First-principles data

| compound | space group | method | surface energy per unit area [J/m^2] |
|---|---|---|---|
| (11-23)-oriented Mo2Zn3Ga surface | #194 | r2SCAN | 1.89 |
| (111)-oriented MgInS2 surface | #227 | r2SCAN | 0.14 |